DFT results

Formula	Space group	System	Theory	Remark	Result
In₄CuAg₂ (001) surface	#12	10.5 Å film	PBEsol	-	vacuum work function 4.05 eV
Ni₆Y₂B (111) surface	#225	8.9 Å film	r2SCAN	-	surface energy σ 1.40 J/m2
In₂Ag₇Au₃	#156	-	r2SCAN	-	mean density of states in a window of roughly ±0.4 eV centred on EF 0.307 states/eV per atom
AgIr₃Sc₄	#123	neutral Ir vacancy defect (8-fold site), 32-atom cell, from the pure elements	r2SCAN	-	E_form 2.50 eV
c-Zr3N4	I-43d	Pb substituting for Zr, 1 in 12	r²SCAN+rVV10+SOC	-	substitutional energy 7.95 eV
SnPbS₂ (101̄0) surface	#164	4.7 Å film	r²SCAN+rVV10+SOC	doubtful: it includes the strain energy of another functional's geometry	surface energy σ 0.31 J/m2
CdPt₃O₆	#65	substitutional Ag on the Cd site, 1 in 4	r²SCAN+D3(BJ)-ATM	doubtful: the moment doesn't fit the electron count, so bands are partly filled on this k-mesh	M_tot per cell 0.555 μB; maximum site-projected spin moment 0.196 μB
anticotunnite lithia	-	substitutional Cd on the Li site (3-fold site), 1 in 32	M08-SO	-	computed highest occupied to lowest unoccupied eigenvalue gap 3.926 eV; M_tot per cell 1 μB; maximum site-projected spin moment 0.305 μB